RPBE//rev-vdW-DF2 gives the elementary step cyclo[CH(O)CHCH₂CH₂CHCH]* → 1,3-CHD* + O* over Ir(100) (chd: 1,3-cyclohexadiene) (remark: not checked against measurements) a ΔE_rxn (species adsorbed separately) of -0.51 eV.

r2SCAN on r2SCAN+rVV10 geometries predicts that the reaction Si-OH + HBr → Si-Br + H2O of one molecule with one Si-OH bond in amorphous SiO₂ with one OH group per six Si atoms (Si₃₆O₇₅H₆ model) (cleavage of one 1.62 Å bond chosen for a low-lying transition state, between an attacked Si bonded to 4 O and a leaving O bonded to 1 H and 1 Si with a bond angle of 124°) (remark: the same calculation in r2SCAN+rVV10 missed its lab check on reaction energies; the glass is a bond-switching model) has an overall reaction energy from the separated molecule and glass to the reacted glass and gaseous by-product (negative if exothermic) of 0.31 eV.

RPBE//r2SCAN+rVV10 gives the reaction O-H* + Sn(iPr)(NMe2)3 → O-Sn(iPr)(NMe2)2* + HNMe2 (first ligand exchange) on hydroxylated rutile SnO₂(110) with 4.7 terminal and 4.7 bridging OH groups per nm² (1.29 nm² supercell) (remark: not checked against measurements; other bonds change too; sensitive to the slab's thickness) a reaction energy from separated reactants to separated products of 0.00 eV, a reaction energy excluding product desorption (separated reactants to adsorbed products) of 0.30 eV and a ΔE_des of the gaseous product of -0.30 eV.

optB88-vdW//rev-vdW-DF2 predicts that the surface reaction Si₂H₆(ads) → 2 SiH₃(ads) on Mo(321) with N(CH₃)₂ preadsorbed at a coverage of 3.6 nm⁻² (supercell area of 1.11 nm²) (remark: not checked against measurements; an adsorbed state may be short-lived; only a state on top of the layer, and a chemisorbed one may have been missed; it may split as it lands) has a ΔE_rxn (species adsorbed separately) of -2.55 eV.

rev-vdW-DF2 on r2SCAN+rVV10 geometries predicts that the reaction Ge-Se + HCl → Ge-Cl + H-Se of one molecule with one Ge-Se bond in amorphous phase of GeSe₂ (average of 3 typical bonds) (remark: the same calculation in r2SCAN+rVV10 missed its lab check on reaction energies; a learned potential made the glass) has a reaction energy relative to the gas-phase molecule and the pristine glass (negative = exothermic) of 0.30 eV.

optB88-vdW//rev-vdW-DF2 gives the reaction Ni(Me-amd)2* → Ni(CH3NC(CH3)NCH2)(Me-amd)* + H* on Al-terminated Ni2Al3(10-11) (Me-amd: N,N'-dimethylacetamidinate) (remark: this method puts whole depositions too far uphill) a ΔE_rxn (species adsorbed separately) of -0.79 eV.

rev-vdW-DF2 predicts that the reaction CH3NCH* → CH3N* + CH* on Si/Ti-terminated Ti5Si3(0001) (remark: not checked against measurements; the program warned about an electronic state) has a ΔE_rxn (species adsorbed separately) of -1.08 eV.

rev-vdW-DF2 gives the loss of Cl from Al(N(CH₃)₂)3Cl* to form Al(N(CH₃)₂)3* + Cl* on the RuAl(110) facet with a mixed aluminum–ruthenium top layer (remark: this method puts whole depositions too far uphill) a ΔE_rxn (species adsorbed separately) of -0.33 eV.